First-principles data

## tetragonal barium magnesium bismuth fluoride BaMgBiF in P4/nmm, +1% biaxial strain parallel to (001)
PBEsol results
remark: doubtful
low-frequency dielectric constant: 18

## BaYAgSSe2 in Cmcm
PBEsol results
low-frequency dielectric constant: 16

## Ga2Al2P3As in Fmm2
PBEsol results
low-frequency dielectric constant: 12

## orthorhombic BeZn₃S₂Se₂ in Amm2
r2SCAN results
low-frequency dielectric constant: 9

## tetragonal potassium tungsten oxide K₂WO₄ in I4̄2m
r2SCAN results
low-frequency dielectric constant: 4

## monoclinic TlGaO₂Cl₂ in C2/c
r²SCAN+D4 results
low-frequency dielectric constant: 12

## rhombohedral BePb₃STe₃ in R3m
PBEsol results
remark: doubtful
low-frequency dielectric constant: 19

## RbCs2NbO4 in I-42m
r2SCAN results
low-frequency dielectric constant: 6

## monoclinic ordered Cs₀.₅Na₀.₅NbO₃ in Pm
r2SCAN results
low-frequency dielectric constant: 32

## monoclinic ordered Mg₀.₂₅Zn₀.₇₅Se in Pm, fixed MgZn₃S₄ cell
r2SCAN results
low-frequency dielectric constant: 7

## triclinic MgBe₃P₂N₆ in P1
PBEsol results
low-frequency dielectric constant: 9

## KN3 in R-3m, +4.5% shear strain between [1-100] and [11-20]
r2SCAN results
low-frequency dielectric constant: 4
lab value: unstrained KN3 (I4/mcm): static permittivity 6.9